Task: estimate the HSE06 result for a slab cut parallel to the (001) plane of Fe2PdNi6 (thickness t ≈ 7 Å (ordered-cell indices), Pt substitution at the outermost Ni sites) (remark: doubtful: the cells may be in different spin or electronic states, so their differences needn't come from the stated change).
Answer: electron work function 4.55 eV

Q: What does r2SCAN give for a (001)-oriented ScBiO4 surface in P2/c (8.0 Å thick)?
A: The electron affinity (EA) is 6.20 eV.

Task: estimate the r2SCAN result for SrRhO6I in P312.
Answer: cell length a 5.209 Å and lattice parameter c 5.381 Å

Task: estimate the r2SCAN+D4 result for a neutral native strontium interstitial (Sr_i) in Ba4SrAu2O8 in I4/mmm (30-atom simulation cell, with respect to the elemental phases).
Answer: E_f 0.00 eV